Formula	Case	Functional	Center-to-ligand d_min(S–F) [Å]	Longest centre–ligand distance r_max(S–F) [Å]	Internuclear separation R(S–Cl) [Å]	Minimum bond angle θ(Cl–S–F) [°]	Maximum Cl-S-F angle [°]	θ_min(F–S–F) [°]
gaseous SF3Cl⁻	doublet, anion of: chlorotrifluorosulfur	ωB97X-D3(BJ)	1.656	1.726	2.455	91	155	86